Simulation summary

1. defect chalcopyrite HgGa2S4 in I-4, temperature: 300: DFT-HSE06 largest principal value of the lattice thermal conductivity tensor at 300 K (HSE06, phonon BTE) 3.18 W/(m K), isotopically pure mean κ_L at 300 K (HSE06, BTE) 3.17 W/(m K), relative contribution of four-phonon processes to the scattering of heat-carrying modes at 300 K, from the Boltzmann transport equation with HSE06 17.2 %, Λ at κ_cum/κ_L = 0.5 (HSE06 phonon BTE, 300 K) 149.8 nm, lattice thermal conductivity κ_a at 300 K (Boltzmann transport, HSE06 hybrid functional) 3.18 W/(m K), bb component of the lattice thermal conductivity tensor at 300 K (BTE with HSE06 force constants) 3.18 W/(m K)
2. GaAlN2 in No. 33, temperature: 300: DFT-HSE06 largest principal value of the lattice thermal conductivity tensor at 300 K (HSE06, phonon BTE) 112.69 W/(m K), isotopically pure mean κ_L at 300 K (HSE06, BTE) 116.70 W/(m K), relative contribution of four-phonon processes to the scattering of heat-carrying modes at 300 K, from the Boltzmann transport equation with HSE06 1.9 %, Λ at κ_cum/κ_L = 0.5 (HSE06 phonon BTE, 300 K) 814.2 nm, lattice thermal conductivity κ_a at 300 K (Boltzmann transport, HSE06 hybrid functional) 111.40 W/(m K), bb component of the lattice thermal conductivity tensor at 300 K (BTE with HSE06 force constants) 112.17 W/(m K)
3. chalcopyrite ZnGeP2, temperature: 300, grain: 20: DFT-HSE06 largest principal value of the lattice thermal conductivity tensor at 300 K (HSE06, phonon BTE) 42.05 W/(m K), isotopically pure mean κ_L at 300 K (HSE06, BTE) 43.86 W/(m K), relative contribution of four-phonon processes to the scattering of heat-carrying modes at 300 K, from the Boltzmann transport equation with HSE06 8.5 %, Λ at κ_cum/κ_L = 0.5 (HSE06 phonon BTE, 300 K) 515.2 nm, lattice thermal conductivity κ_a at 300 K (Boltzmann transport, HSE06 hybrid functional) 40.13 W/(m K), bb component of the lattice thermal conductivity tensor at 300 K (BTE with HSE06 force constants) 40.13 W/(m K) [measured: thermal conductivity 35 W/(m K) (single crystal, in the basal plane)]
4. X2 phase Y2SiO5, temperature: 300, grain: 1: DFT-HSE06 largest principal value of the lattice thermal conductivity tensor at 300 K (HSE06, phonon BTE) 3.96 W/(m K), isotopically pure mean κ_L at 300 K (HSE06, BTE) 3.83 W/(m K), relative contribution of four-phonon processes to the scattering of heat-carrying modes at 300 K, from the Boltzmann transport equation with HSE06 6.6 %, Λ at κ_cum/κ_L = 0.5 (HSE06 phonon BTE, 300 K) 30.5 nm, lattice thermal conductivity κ_a at 300 K (Boltzmann transport, HSE06 hybrid functional) 3.94 W/(m K), bb component of the lattice thermal conductivity tensor at 300 K (BTE with HSE06 force constants) 3.96 W/(m K) [measured: thermal conductivity 4.4 W/(m K) (monoclinic C, single crystal)]